{"formula": "Mg₄Se₃Te", "sg": "P4̄3m", "case": "point defect Li_Mg", "xc": "the study of a defect (r²SCAN+rVV10, against HSE06's band edges, with one trapped carrier's self-interaction removed)", "defect formation energy for a midgap Fermi level, minimized over the allowed atomic chemical potentials [eV]": 0.77}
{"formula": "AlAs₃In₂", "sg": "Cmc2₁", "case": "point defect Hᵢ", "xc": "the study of a defect (r²SCAN+rVV10, against HSE06's band edges)", "defect formation energy for a midgap Fermi level, minimized over the allowed atomic chemical potentials [eV]": 1.81}
{"formula": "In₂N₄SnZn", "sg": "Pmn2₁", "case": "point defect O_N", "xc": "the study of a defect (r²SCAN+rVV10, against HSE06's band edges)", "defect formation energy for a midgap Fermi level, minimized over the allowed atomic chemical potentials [eV]": -0.58}
{"formula": "chalcopyrite GaLiTe₂", "case": "point defect Zn_Ga", "xc": "the study of a defect (r²SCAN, against HSE06's band edges, with one trapped carrier's self-interaction removed)", "defect formation energy for a midgap Fermi level, minimized over the allowed atomic chemical potentials [eV]": -0.03}